At the r2SCAN+rVV10 level, Ti3P in I-4 (partner: sapphire(0001)) shows an adhesion energy per unit area on α-Al2O3(0001) calculated with r2SCAN+rVV10 of 1.90 J/m^2.

According to r2SCAN+rVV10, Sc$_3$P in Cmcm (partner: sapphire(0001)) has an adhesion energy per unit area on α-Al2O3(0001) calculated with r2SCAN+rVV10 of 1.97 J/m^2, a W$_{adh}$/(2γ_film) on a sapphire(0001) substrate calculated with r²SCAN+rVV10 of 0.67 and an excess energy of the interface with α-alumina(0001) at the r²SCAN+rVV10 level of 1.62 J/m^2.

At the r2SCAN+rVV10 level, CsCl-type ScAl (partner: sapphire(0001)) shows an adhesion energy per unit area on α-Al2O3(0001) calculated with r2SCAN+rVV10 of 3.24 J/m^2 and a W$_{adh}$/(2γ_film) on a sapphire(0001) substrate calculated with r²SCAN+rVV10 of 0.88.